DFT results

Cd$_{6}$Te$_{5}$Se (Cm) / SCAN+rVV10 (remark: doubtful: it includes the strain energy of another functional's geometry) / energy of mixing ΔE$_{mix}$ (reference states: CdSe and CdTe, both in space group R3m) 8.193 meV atom⁻¹